rutile magnesium fluoride (No. 136), antimony-on-magnesium substitution by r2SCAN -> Bader charge of the Sb atom in charge state -3 -0.58 e
α-quartz germanium dioxide (No. 152), antimony-on-germanium substitution by r2SCAN -> Bader charge of the Sb atom in charge state +1 2.98 e, Bader charge of the Sb atom in charge state -1 2.06 e
wurtzite InN (P63mc), Sb on In's site by r2SCAN -> Bader charge of the Sb atom in charge state +2 2.30 e
2H-MoTe2 (P63/mmc), Sb on Mo's site by r²SCAN+rVV10 (remark: this charge state isn't settled) -> Bader charge of the Sb atom in charge state -1 0.53 e
silicon, substitutional antimony by r2SCAN (remark: may be far off, from a poor partition) -> Bader charge of the Sb atom in charge state +1 -0.41 e
3C-silicon carbide (No. 216), antimony-on-silicon substitution by r2SCAN -> Bader charge of the Sb atom in charge state +1 1.76 e
cubic BAs (F-43m), Sb on B's site by r2SCAN -> Bader charge of the Sb atom in charge state +2 0.57 e, Bader charge of the Sb atom in charge state +1 0.52 e, Bader charge of the Sb atom in charge state 0 0.52 e
aluminum nitride, antimony-on-aluminum substitution by r2SCAN -> Bader charge of the Sb atom in charge state +2 2.40 e, Bader charge of the Sb atom in charge state +1 1.89 e, Bader charge of the Sb atom in charge state 0 1.50 e, Bader charge of the Sb atom in charge state -1 0.93 e, Bader charge of the Sb atom in charge state -2 0.33 e
ferroelectric lithium tantalate, antimony-on-lithium substitution by r2SCAN -> Bader charge of the Sb atom in charge state +4 3.08 e, Bader charge of the Sb atom in charge state +2 2.06 e
ScAl7N8 (Cm), Sb on Al's site, an ordered alloy, on the 2a site with 4 N neighbours at a mean 1.91 Å by r2SCAN -> Bader charge of the Sb atom in charge state +2 2.36 e, Bader charge of the Sb atom in charge state +1 1.83 e, Bader charge of the Sb atom in charge state 0 1.47 e, Bader charge of the Sb atom in charge state -1 0.95 e, Bader charge of the Sb atom in charge state -2 0.41 e
clean InP(110), reaction Sb (adatom) + P (top layer) → Sb (top layer) + P (adatom) (incorporation of an adatom), 1.47 nm² cell by r²SCAN+rVV10 (remark: includes a rearrangement of the surface; charges from the smooth valence density) -> Bader charge of the Sb atom (in the top layer) -0.36 e
orthorhombic GeAsSe (No. 52), antimony-on-selenium substitution by r²SCAN+rVV10 -> Bader charge of the Sb atom in charge state +1 0.41 e, Bader charge of the Sb atom in charge state 0 0.22 e, Bader charge of the Sb atom in charge state -1 0.00 e
zinc telluride, antimony-on-tellurium substitution by r²SCAN+rVV10 -> Bader charge of the Sb atom in charge state -1 -0.49 e
B20 ruthenium monosilicide, antimony-on-silicon substitution by r2SCAN -> Bader charge of the Sb atom in charge state +1 0.54 e, Bader charge of the Sb atom in charge state 0 0.52 e